DFT results

Calculations on the Ga_Si defect in TiSiO₄ (C2) (1 in 6) with r2SCAN meta-GGA yield a maximum spin magnetic moment on a single atom of 0.147 Bohr magnetons.

With DFT (PBEsol), we obtain for a neutral Rb vacancy in rock-salt RbBr (Fm-3m) (32-atom cell) a maximum spin magnetic moment on a single atom of 0.107 Bohr magnetons.

Calculations on Mg₃CuCl₈ (P2/m) with PBE+D3(BJ) yield a maximum spin magnetic moment on a single atom of 0.526 Bohr magnetons.

Calculations on YBaCuFeO5 (P4mm) with r2SCAN meta-GGA yield a maximum spin magnetic moment on a single atom of 3.909 Bohr magnetons.

Calculations on CdCl2-type MnCl₂ with r2SCAN meta-GGA (remark: not the ground state) yield a maximum spin magnetic moment on a single atom of 4.428 Bohr magnetons.

Calculations on a 2D sheet of α-TiBr₃ (1 layer) with r2SCAN meta-GGA yield a maximum spin magnetic moment on a single atom of 0.851 Bohr magnetons.

With LDA+U, we obtain for ZnCdCu₂F₈ (I422) a maximum spin magnetic moment on a single atom of 0.771 Bohr magnetons.

With DFT (PBE), we obtain for the (11-20) surface of CsVBr3 (P63/mmc) (7.5 Å film) (remark: not the ground state) a maximum spin magnetic moment on a single atom of 2.718 Bohr magnetons.